Calculated properties

Formula & Symmetry & Theory & Result \\
\hline
TiMg$_6$O$_8$ & #225 & r2SCAN meta-GGA & n-type DOS effective mass 13 mₑ; electron effective density of states (Nc) at 300 K 1.1e+21 cm^-3; gap to the next-higher conduction band 0.00 eV; hole effective mass 2.9 mₑ; hole density-of-states effective mass 13 mₑ; effective density of states for holes at T = 300 K 1.1e+21 cm^-3 \\
InSbO$_3$ & #160 & r2SCAN meta-GGA & n-type DOS effective mass 0.48 mₑ; electron effective density of states (Nc) at 300 K 8.5e+18 cm^-3; gap to the next-higher conduction band 1.70 eV; hole effective mass 2.2 mₑ; hole density-of-states effective mass 7.3 mₑ; effective density of states for holes at T = 300 K 4.9e+20 cm^-3 \\
NbF5 & C2/m & r2SCAN+rVV10 & n-type DOS effective mass 6.7 mₑ; electron effective density of states (Nc) at 300 K 4.3e+20 cm^-3; gap to the next-higher conduction band 0.26 eV; hole effective mass 35 mₑ; hole density-of-states effective mass 33 mₑ; effective density of states for holes at T = 300 K 4.9e+21 cm^-3 \\
AgCs$_3$Si$_4$ & #59 & r2SCAN meta-GGA & n-type DOS effective mass 1.1 mₑ; electron effective density of states (Nc) at 300 K 2.8e+19 cm^-3; gap to the next-higher conduction band 0.00 eV; hole effective mass 0.53 mₑ; hole density-of-states effective mass 4.0 mₑ; effective density of states for holes at T = 300 K 2e+20 cm^-3 \\
ZrNa$_2$TeS$_2$ & #12 & r2SCAN meta-GGA & n-type DOS effective mass 3.2 mₑ; electron effective density of states (Nc) at 300 K 1.4e+20 cm^-3; gap to the next-higher conduction band 0.09 eV; hole effective mass 0.54 mₑ; hole density-of-states effective mass 0.69 mₑ; effective density of states for holes at T = 300 K 1.4e+19 cm^-3 \\
Mn$_2$Fr$_3$Br$_7$ & #139 & r2SCAN+U+rVV10 & n-type DOS effective mass 0.40 mₑ; electron effective density of states (Nc) at 300 K 6.3e+18 cm^-3; CB1–CB2 separation within the CBM spin channel 0.19 eV; hole effective mass 3.6 mₑ; hole density-of-states effective mass 6.9 mₑ; effective density of states for holes at T = 300 K 4.5e+20 cm^-3 \\
TlBiGeS3 & P21/m & r2SCAN+rVV10 & n-type DOS effective mass 0.67 mₑ; electron effective density of states (Nc) at 300 K 1.4e+19 cm^-3; gap to the next-higher conduction band 0.00 eV; hole effective mass 0.60 mₑ; hole density-of-states effective mass 1.2 mₑ; effective density of states for holes at T = 300 K 3.5e+19 cm^-3 \\
NaMg3Al6Si6O18(BO3)3(OH)4 & R3m & r2SCAN meta-GGA & n-type DOS effective mass 0.52 mₑ; electron effective density of states (Nc) at 300 K 9.4e+18 cm^-3; gap to the next-higher conduction band 1.76 eV; hole effective mass 4.6 mₑ; hole density-of-states effective mass 4.9 mₑ; effective density of states for holes at T = 300 K 2.7e+20 cm^-3 \\
PaMg$_2$Rb$_3$O$_6$ & #12 & r2SCAN meta-GGA & n-type DOS effective mass 14 mₑ; electron effective density of states (Nc) at 300 K 1.3e+21 cm^-3; gap to the next-higher conduction band 0.52 eV; hole effective mass 2.1 mₑ; hole density-of-states effective mass 2.6 mₑ; effective density of states for holes at T = 300 K 1e+20 cm^-3 \\
IrRh$_2$Rb$_3$Se$_6$ & #12 & r2SCAN meta-GGA & n-type DOS effective mass 1.3 mₑ; electron effective density of states (Nc) at 300 K 3.6e+19 cm^-3; gap to the next-higher conduction band 0.25 eV; hole effective mass 1.1 mₑ; hole density-of-states effective mass 4.5 mₑ; effective density of states for holes at T = 300 K 2.4e+20 cm^-3 \\
γ-MgH2 & Pbcn & r2SCAN meta-GGA & n-type DOS effective mass 0.91 mₑ; electron effective density of states (Nc) at 300 K 2.2e+19 cm^-3; gap to the next-higher conduction band 0.49 eV; hole effective mass 1.2 mₑ; hole density-of-states effective mass 1.3 mₑ; effective density of states for holes at T = 300 K 3.8e+19 cm^-3 \\
CrTl$_3$Na$_3$Br$_8$ & #12 & r2SCAN+U+rVV10 & n-type DOS effective mass 2.8 mₑ; electron effective density of states (Nc) at 300 K 1.2e+20 cm^-3; CB1–CB2 separation within the CBM spin channel 1.18 eV; energy of the opposite-spin conduction band minimum above the CBM 0.87 eV; hole effective mass 6.4 mₑ; hole density-of-states effective mass 3.3 mₑ \\